{"compound": "CuSbSe", "space_group": "Pmn21", "method": "r2SCAN", "lattice parameter along the a axis [Å]": 3.843, "b-axis lattice constant [Å]": 5.267, "c-axis length [Å]": 6.338, "ρ [g/cc]": 6.841, "mean distance to the closest neighbouring atom [Å]": 2.569, "shortest interatomic contact [Å]": 2.535}